Computed values

We ran rigid-ion Morse (force field) on CaLi$_{2}$SiO$_{4}$ (100) in I$\bar{4}$2m (7.6 Å thick film) and found that its surface energy is 1.26 J/m².

When AlB$_{2}$N$_{3}$ (100) in Imm2 (5.5 Å thick film) is calculated with PET-OMAD-S+D3(BJ) (machine-learned potential), the surface energy is 2.29 J/m².

We ran DFT (PBE) on tetragonal WMgSr$_{2}$O$_{6}$ (100) (5.6 Å thick film) and found that its surface energy is 0.98 J/m².

We ran DFT (PBEsol) on WTaO$_{4}$ (100) in Cmmm (3.5 Å thick film) and found that its surface energy is 1.36 J/m².